We ran r2SCAN meta-GGA on Cd3S2Se (No. 186) and found that its calculated E_gap is 1.24 eV.
We ran AM05 on ZnAl2B6 (No. 191) and found that its atomic volume is 8.5 Å^3/atom.
We ran BEEF-vdW on La2CI2 (No. 164) and found that its electron effective mass is 0.66 m0.
When Ti5NbC2As2 (No. 38) is calculated with PET-OMat-S (machine-learned potential), the atomic volume is 14.0 Å^3/atom.